Computed values

PBEsol gives Al-site Pb in AlCuAgSc (F-43m) (substituted fraction x = 1/8) an electronic density of states near the Fermi level (within about 0.4 eV) of 0.367 states/eV per atom.

r2SCAN+D3(BJ) predicts that neutral Sn on the S site in SnTaSSe3 (P3m1) (vs. pure elements, 24 atoms/cell) has a ΔE_f of 2.6 eV.